Zn3SiGe2P6 (C2) by r²SCAN-L -> orientationally averaged effective hole mass (harmonic average) 0.237 m_e
ZnSnSiO5 (C2/c, No. 15) by PBEsol (remark: doubtful) -> orientationally averaged effective hole mass (harmonic average) 1.393 m_e
Cd6S5Se (C222, No. 21) by r²SCAN+D3(BJ)-ATM -> orientationally averaged effective hole mass (harmonic average) 0.332 m_e
Ca4ZnO5 (I4, No. 79) by LDA (remark: doubtful) -> orientationally averaged effective hole mass (harmonic average) 1.087 m_e
HfSn2S4Se2 (C2/m, No. 12), nanosheet, 2 layers thick by r²SCAN+rVV10 -> orientationally averaged effective hole mass (harmonic average) 0.254 m_e
SrZnBiH (P3m1) by r2SCAN -> orientationally averaged effective hole mass (harmonic average) 0.098 m_e
FrK2AgAu2Bi2 (C2/m, No. 12) by GAM -> orientationally averaged effective hole mass (harmonic average) 0.383 m_e, Voigt–Reuss–Hill shear modulus 7.28 GPa, Young's modulus (Voigt–Reuss–Hill average) 18.52 GPa, Poisson's ratio νH in the Hill approximation 0.272, polycrystalline longitudinal elastic wave velocity vl 1.871 km/s, polycrystalline transverse sound velocity 1.046 km/s
Mg2SeIBr (C2/m, No. 12) by r²SCAN+D3(BJ) (remark: doubtful) -> orientationally averaged effective hole mass (harmonic average) 0.633 m_e
BaAgBiSe3 (P21/m, No. 11) by r2SCAN (remark: doubtful) -> orientationally averaged effective hole mass (harmonic average) 0.968 m_e
Cu2C2N2SeS (Pm, No. 6) by PBEsol -> orientationally averaged effective hole mass (harmonic average) 0.545 m_e, CuCNS–CuCNSe mixing energy (R3m endmembers as reference) 1.436 meV per atom
SrPbZr3O8 (Cm, No. 8) by PBEsol (remark: doubtful) -> orientationally averaged effective hole mass (harmonic average) 1.348 m_e
ordered In0.2Al0.8Sb (I-4m2, No. 119) by MGGAC -> orientationally averaged effective hole mass (harmonic average) 0.267 m_e
AlSiO3 (P-31m, No. 162) by vdW-DF3-opt2 -> orientationally averaged effective hole mass (harmonic average) 0.843 m_e
Cu2CdI4 (Fmm2) by GFN1-xTB (tight binding) -> orientationally averaged effective hole mass (harmonic average) 0.856 m_e
Hg2MgZn7Se2Te8 (Cm, No. 8) by PBEsol (remark: doubtful: the gap is so narrow that the bands may be inverted) -> orientationally averaged effective hole mass (harmonic average) 0.117 m_e
TiSiO4 (titanium orthosilicate) (P-421m, No. 113) by r2SCAN -> orientationally averaged effective hole mass (harmonic average) 1.847 m_e
SnPb6GeSe8 (Cm, No. 8) by r²SCAN-L -> orientationally averaged effective hole mass (harmonic average) 0.535 m_e
Mg4AsSe2I (I-4, No. 82) by HLE17 (remark: doubtful) -> orientationally averaged effective hole mass (harmonic average) 1.499 m_e
PdPtSe2O6 (P-1, No. 2) by mBEEF -> orientationally averaged effective hole mass (harmonic average) 2.502 m_e
Bi2Sb4Se3Te6 (Cm, No. 8), nanosheet, 1-layer-thick film by rVV10 -> orientationally averaged effective hole mass (harmonic average) 0.284 m_e
Al2SiS (I-42d, No. 122) by PBEsol -> orientationally averaged effective hole mass (harmonic average) 0.584 m_e, Voigt–Reuss–Hill shear modulus 33.15 GPa, Young's modulus (Voigt–Reuss–Hill average) 85.73 GPa, C11 95.68 GPa, C12 58.28 GPa
Fr4TlBr5 (I4) by MS0 (remark: doubtful) -> orientationally averaged effective hole mass (harmonic average) 2.944 m_e
AgNbO3 (P21/c) by r2SCAN (remark: doubtful) -> orientationally averaged effective hole mass (harmonic average) 2.133 m_e
AsNbO4 (P-1), sheet, 2 layers by LDA -> orientationally averaged effective hole mass (harmonic average) 2.105 m_e
Mg2SeI2 (R-3m, No. 166), nanosheet, 1-layer-thick film by optB88-vdW -> orientationally averaged effective hole mass (harmonic average) 0.432 m_e
InAlS2Se (Cmc21) by SCAN+rVV10 -> orientationally averaged effective hole mass (harmonic average) 0.903 m_e
Y2CI2 (R-3m, No. 166) by rSCAN -> orientationally averaged effective hole mass (harmonic average) 0.476 m_e
CsZnI3 (C2/m, No. 12) by r2SCAN -> orientationally averaged effective hole mass (harmonic average) 0.948 m_e
NaLiV2Se3S (C2/m, No. 12) by r2SCAN -> orientationally averaged effective hole mass (harmonic average) 1.200 m_e, NaLiV2S4–NaLiV2Se4 mixing energy (P-3m1 endmembers as reference) 8.410 meV per atom
Mg2AlGa3Te8 (C2, No. 5) by PBEsol -> orientationally averaged effective hole mass (harmonic average) 0.317 m_e, MgGa2Te4–MgAl2Te4 mixing energy (I-4 endmembers as reference) 1.403 meV per atom
Ba3Be3As2PH3 (R3) by revTPSS -> orientationally averaged effective hole mass (harmonic average) 1.035 m_e, BaBePH–BaBeAsH mixing energy (P3m1 endmembers as reference) -0.237 meV per atom
TeSeO4 (C2221, No. 20) by PBEsol (remark: doubtful) -> orientationally averaged effective hole mass (harmonic average) 2.518 m_e